First-principles data

We ran r²SCAN on the Cu3Au-type PtNi3(111) surface and found that its surface energy is 1.86 J/m2.
When the (100) surface of white tin (Sn) is calculated with r²SCAN, the surface energy is 0.50 J/m2. In the lab, Sn (I41/amd) shows a mean surface energy of 0.685 J/m² (in Sn vapour, wire stretching).
When the Al6PtTb2Si4(0001) surface in R-3m is calculated with r²SCAN, the surface energy is 0.97 J/m2.
We ran r²SCAN on the kappa-phase Mo4Zr9O3(10-11) surface and found that its surface energy is 2.07 J/m2.
When the In2Li2GeS6(110) surface in Cc is calculated with r2SCAN+rVV10 (remark: may be polar), the surface energy is 0.51 J/m2.
When the Li2KP(101) surface in Pmmn is calculated with r²SCAN, the surface energy is 0.45 J/m2.
We ran r²SCAN on the InZn3AgS5(01-1) surface in P1 and found that its surface energy is 0.45 J/m2.
When the (221) surface of CrRh3 in Pm-3m is calculated with r²SCAN, the surface energy is 2.41 J/m2.
We ran r2SCAN+rVV10 on the AuMgCuSiTe4(103) surface in I-4 (remark: may be polar) and found that its surface energy is 0.41 J/m2.
We ran r2SCAN+rVV10 on the TlScS2O8(0001) surface in P-3m1 (remark: may be polar) and found that its surface energy is 0.96 J/m2.
We ran r2SCAN+rVV10 on the Sn2HgCaP4(213) surface in I-4 and found that its surface energy is 0.64 J/m2.
When the (100) surface of double perovskite Ba2MnMoO6 in Fm-3m is calculated with r2SCAN+U, the surface energy is 1.09 J/m2.